Simulation summary

NaCl-type neodymium monoselenide was studied in r²SCAN+rVV10 (remark: metallic, and in good metals electrons carry most of the heat), where its electronic thermal conductivity by Wiedemann Franz at 300 K (r2SCAN) equals 24 W/(m K), its bulk over shear modulus equals 2.49, its longitudinal sound speed equals 4.24 km/s, its transverse sound speed equals 2.17 km/s, its mean sound speed equals 2.43 km/s, its Debye temperature equals 243 K and its minimum lattice thermal conductivity equals 0.54 W/(m K).